Simulation summary

Within DFT-r2SCAN, Co solute at the Σ5(310)[001] STGB in bcc Nb (Nb-site substitution, d = 1.8 Å from the GB plane, GB area per solute 0.86 nm²) (remark: this method missed its lab check; the two sides sheared, so it depends on the coverage) is found to have a segregation energy ΔE_seg from a bulk Nb substitutional site (negative if bound) of -0.42 eV.